First-principles data

## amorphous In-Ga-Zn-O (In:Ga:Zn = 1:2:1), In atom (with a share of the trapped electrons; neighbours O at 2.16, 2.24, 2.26, 2.48 and 2.49 Å; nearest metal Ga at 2.72 Å; 2.92 Å from the defect) at interstitial H (charge -1; as a hydroxyl; nearest metals Ga at 2.3 Å, Ga at 2.4 Å, In at 2.5 Å, Ga at 2.6 Å and In at 2.9 Å)
HSE06 ΔSCF on r²SCAN geometries results
remark: not checked against measurements; a learned potential made the glass; metals trap two of the electrons, and in HSE06 such forms are almost never as stable as charge +1; includes a lasting rearrangement of the glass; without the cell's charged background, about 0.2 eV higher per unit of positive charge
core-level In 3d binding-energy shift (relative to its element's mean in the defect-free film): -0.07 eV

## one Sn atom adsorbed on the bare (0001) surface of α-Al$_2$O$_3$
HSE06//r²SCAN+rVV10 results
remark: the same calculation in r2SCAN+rVV10 missed its lab check on barriers
hopping diffusion barrier in the easiest direction: 0.308 eV

## glassy HfAl$_2$O$_5$, reaction Hf-O + H2 → Hf-H + H-O of one molecule with one Hf-O bond, at one 2.07 Å bond picked for a low product, with the attacked Hf bonded to 7 O, and the leaving O to 2 Al and 1 Hf at angles of 103° and 104° to the bond, with the molecule beside it, before it reacts
r²SCAN+rVV10 results
remark: a learned potential made the glass
Bader charge of the attacked Hf: 2.62 e
Bader charge of the leaving O: -1.53 e
Bader charge of the molecule's attacking H: -0.03 e
Bader charge of the transferred H: 0.00 e

## glassy Nb$_2$O$_5$, reaction Nb-O + HF → Nb-F + H-O of one molecule with one Nb-O bond, transition structure for scission of a representative 1.83 Å bond in a 136° Nb–O–Nb bridge, target Nb bound to 5 O, departing O to 2 Nb
r²SCAN+rVV10 results
remark: a learned potential made the glass; other bonds change too; the attacked bond doesn't fully break; a higher saddle may lie on the way
Bader charge of the attacked Nb: 2.85 e
Bader charge of the leaving O: -1.21 e
Bader charge of the molecule's F: -0.72 e
Bader charge of the transferred H: 0.65 e

## O vacancy near the interface of amorphous Al$_2$O$_3$ on monolayer WSe$_2$, a-Al$_2$O$_3$ side, 3.8 Å from interface 2, site with 3 Al nearest neighbors
HSE06+D3(BJ) results
remark: one site in one model; a metastable level; a nearby site is lower; a lower state of another sort isn't counted; this method missed its lab check
transition level above valence band of monolayer WSe2 (+1/0): 1.33 eV
transition level below conduction band of monolayer WSe2 (+1/0): 0.41 eV
transition level above valence band of amorphous Al2O3 (+1/0): 3.61 eV
transition level below conduction band of amorphous Al2O3 (+1/0): 1.83 eV

## first transition state in the aqueous cleavage of the Si-H bond of SiH2(SiH3)-H (a cluster model of silicon) by water (helped by NH3), 3 further explicit waters, etchant at 1 mol/L, associative path; at this point: Si-O forms and H transfer
ωB97M-V/SMD//B3LYP-D4 results
Si-H Wiberg bond order (bond to the leaving group): 0.94
intrinsic atomic orbital charge on the central Si: 0.45 e
intrinsic atomic orbital charge on the leaving H: -0.16 e
Si-O Wiberg bond order (forming bond): 0.19

## pristine Rh(111), surface Rh atom (bonded to 9 Rh, and to C of the adsorbate; 0.1 Å above the adsorbate-free surface's top heavy atom; one of 2 alike) beside the adsorbed product of the step Cu(acac)2 → Cu(acac)* + acac*, surface coverage 1.01 nm⁻²
r²SCAN+rVV10 results
remark: the product may have lower forms
shortest bond length Rh-Rh: 2.64 Å
longest bond length Rh-Rh: 2.76 Å
bond length Rh-C (to the adsorbate): 2.08 Å

## vacant In site near the boundary between Al$_2$O$_3$ and In$_{0.5}$Ga$_{0.5}$As(110), interface 2 (lower In$_{0.5}$Ga$_{0.5}$As (110) vs Al$_2$O$_3$), 2.6 Å into In$_{0.5}$Ga$_{0.5}$As, site with 4 As bonds
HSE06 hybrid DFT results
remark: one site in one model; the defect moves or rebonds away from this site; includes a wider rearrangement of the stack; not converged with the cell's size; an unsure charge correction; this method missed its lab check
effective correlation energy U (charge 0): -2.22 eV

## gaseous CoH(cod), name: (1,5-cyclooctadiene)hydridocobalt
binary-encounter-Bethe (BEB) theory on G0W0 levels//ωB97X-D3(BJ) results
remark: not checked against measurements; a ground state's spin is unsure
electron-impact ionization rate coefficient (Maxwellian electrons, kT = 2 eV): 1.2e-15 m³/s
electron-impact ionization rate coefficient (Maxwellian electrons, kT = 3 eV): 7e-15 m³/s
electron-impact ionization rate coefficient (Maxwellian electrons, kT = 5 eV): 3.8e-14 m³/s
electron-impact ionization rate coefficient (Maxwellian electrons, kT = 10 eV): 1.8e-13 m³/s

## (001)-oriented monoclinic HfO$_2$ on amorphous SiO$_2$, Hf atom (bonded to 5 O at 1.96 to 2.17 Å; 1.9 Å from the defect's centre; 1.7 Å into the monoclinic HfO2 from the interface) at an O vacancy (charge +1; spin moment 1 μB; 0.8 Å into the monoclinic HfO2 from the interface) in a stack
HSE06 hybrid DFT results
remark: one small model of the interface
intrinsic-atomic-orbital (IAO) charge of Hf (ground state): 1.36 e

## Si$_{28}$B$_{24}$N$_{54}$C$_8$H$_{10}$ model of amorphous SiBCN with 8 at.% hydrogen, reaction B-N + CH3OH → B-OCH3 + H-N of one molecule with one B-N bond, attack on B bonded to 2 N and 1 C at one representative 1.43 Å bond, displacing N bonded to 2 B and 1 Si at 107° and 120° to the breaking bond
PBE0-D3(BJ) on r²SCAN+rVV10 geometries results
remark: the same calculation in r2SCAN+rVV10 missed its lab check on reaction energies; the glass is a bond-switching model; other bonds change too; this glass's gap and easiest reactions may be those of defects; the attacked bond doesn't fully break
reaction energy (from the free gas and the empty glass, negative if favourable): -0.39 eV

## the reaction CH3CH2CH3* → CH3CHCH3* + H* on Al/Cu-terminated η2-CuAl(001) (axes b < c < a)
RPBE//rev-vdW-DF2 results
remark: the reactant is unbound in this method, so this means little
activation barrier from the adsorbed reactant: 1.56 eV